Calculated properties

| formula | system | functional | remark | result |
|---|---|---|---|---|
| hydroxyl-covered β-Ga2O3(010) surface bearing 5.8 terminal and 5.8 bridging OH groups nm⁻² | reaction O-H* + Ta(NMe2)5 → O-Ta(NMe2)4* + HNMe2 (first ligand exchange), lateral cell area of 1.37 nm² | ωB97M-V//r²SCAN+rVV10 | r2SCAN+rVV10 missed its lab check on barriers; other bonds change too | energy barrier of the reverse surface reaction, from adsorbed products 0.71 eV |
| H-terminated Si(001)-(2×1) with nonrebonded SB steps | reaction BH3(g) + H* → BH2* + H2(g) (exchange with a surface group; the two bonds swap partners) at a surface Si atom at a step's edge, lateral cell area of 4.73 nm² | ωB97M-V//r²SCAN+rVV10 with a CCSD(T) cluster correction | not checked against measurements; a higher saddle may lie on the way; the saddle covers only a later part of the step; the saddle covers only part of the step | energy barrier of the reverse surface reaction, from adsorbed products 0.14 eV |
| an As dangling bond (backed by one As, one Ga and one In) near the interface of Al2O3 on As-terminated In0.5Ga0.5As(001) | 1.4 Å into the In0.5Ga0.5As from interface 2, the lower As-terminated (001) face of In0.5Ga0.5As against Al2O3, total charge 0, reaction: among the atoms of As-Cl + H2O, a step that breaks As-Cl, Al-O, Al-O and O-H and forms As-O, O-H, O-Al, Al-Cl and Al-O | r²SCAN | one path at one site in one model; a more direct path may be much lower; an end point may not be fully relaxed; the climb out of an intermediate well exceeds this barrier; more than one step, with one saddle converged; not checked against measurements | reverse energy barrier 0.44 eV |
| V_O near the orthorhombic HfO2(100)/amorphous SiO2 interface | 3.0 Å into the orthorhombic HfO2 from interface 1, total charge 0, reaction: among the atoms of the O vacancy + H2, a step that breaks Hf-H and forms Hf-H and Hf-H | RPBE | one path at one site in one model; a more direct path may be much lower; a doubtful saddle; no saddle lies above both ends; not checked against measurements | reverse energy barrier 0.44 eV |
| (101) face of α-cristobalite (SiO2) bearing 4.9 single silanols (≡Si–OH) per square nanometre | reaction O-Mg(C5H5)* + N2H4 → O-Mg(NHNH2)* + CpH (co-reactant's ligand exchange; following O-H* + MgCp2 → O-Mg(C5H5)* + CpH; the grafted Mg is bonded to one O and one OH of the surface), lateral cell size 1.63 nm² | RPBE//r²SCAN+rVV10 | r2SCAN+rVV10 missed its lab check on barriers; a lower path may exist; other bonds change too | reverse energy barrier from the product state before desorption 0.47 eV; effective activation barrier E_eff (maximum height of any state above any preceding state, desorption included) 0.78 eV |
| monoclinic HfO2(-111) ALD starting surface with 2.3 terminal hydroxyls and 2.3 bridging hydroxyls (OH) per nm² | reaction O-H* + SiH2(NEt2)2 → O-SiH2(NEt2)* + HNEt2 (first ligand exchange), lateral cell area of 1.31 nm² | HSE06-D3(BJ)//r²SCAN+rVV10 | r2SCAN+rVV10 missed its lab check on barriers; a barrierless path may exist; a higher saddle may lie on the way; a lower path may exist; the by-product is still bonded; the reference surface relaxed to a lower form | energy barrier of the reverse surface reaction, from adsorbed products 0.38 eV |
| near-interface Si dangling bond with three O back-bonds at SiO2/Si-strained Si0.5Ge0.5(001) | 3.6 Å into the amorphous SiO2 from interface 2, total charge 0, reaction: Si-F + H2O → Si-OH + HF | r²SCAN | one path at one site in one model; the products have a lower arrangement; not checked against measurements | reverse energy barrier 0.63 eV; ΔE_rxn 0.64 eV |
| H/Ge(100)-(2×1) with H-Ge-Ge-H dimers | etch step (*Ge)GeCl3 → *GeCl + GeCl2(g) (GeCl2 leaving; once the site has reacted with 2 HCl), 1.28 nm² slab model | r²SCAN+rVV10 | this method missed its lab check on barriers; may include the relief of strain in an etched pit | backward activation energy Ea,b (adsorbed products as reference) 0.30 eV |
| AlN(0001), θ(F) = 0.75 ML with respect to top Al | etch step *AlF + HCl(g) → *AlF-Cl + H (on 1 N), where Cl is shared with Al (HCl splitting its H-Cl bond), at a site with one Al that starts bonded to F at 1.67, N at 1.91, N at 1.93 and N at 1.93 Å, 1.00 nm² cell | r²SCAN+rVV10 | not checked against measurements; a higher saddle may lie on the way; a lower path may exist; the molecule first splits at other atoms; the polar slab has an unscreened field; the product isn't quite the equation's; the saddle covers only a later part of the step; the saddle covers only part of the step | reverse barrier from an intermediate 1.18 eV |
| a Si dangling bond (backed by two Si and one O) near the interface of SiO2 on Si(001) (model 3) | 0.7 Å into the Si from interface 2, total charge 0, reaction: Si-H + HF → Si-F + H2 | RPBE | one path at one site in one model; an end point may not be fully relaxed; the path dips below its end; the products have a lower arrangement; not checked against measurements | reverse energy barrier 1.28 eV; ΔE_rxn -0.09 eV |
| Si_2O≡Si dangling bond near the Si(001)/HfSiO4 interface | 0.7 Å into the Si from interface 1, the upper (001) face of Si against HfSiO4, total charge 0, reaction: Si-H + HCl → Si-Cl + H2 | HSE06 | one path at one site in one model; the products have a lower arrangement; not checked against measurements | reverse energy barrier 1.48 eV; ΔE_rxn -0.75 eV |
| near-interface Si dangling bond backed by three C, Al2O3 on 4H-SiC(0001) | 0.8 Å into the 4H-SiC from interface 1, the Si face, (0001), of 4H-SiC against Al2O3, total charge 0, reaction: Si• + HCl → Si-Cl + H | RPBE | one path at one site in one model; a doubtful saddle; no saddle lies above both ends; the path dips below its end; not checked against measurements | reverse energy barrier 0.60 eV |